We ran r²SCAN on Pt2FeV (space group No. 123) and found that its orbital-resolved DOS at EF for V 3d (eV⁻¹ per V atom) is 1.04, its orbital-resolved DOS at EF for Fe 3d (eV⁻¹ per Fe atom) is 0.54 and its orbital-resolved DOS at EF for Pt 5d (eV⁻¹ per Pt atom) is 0.23.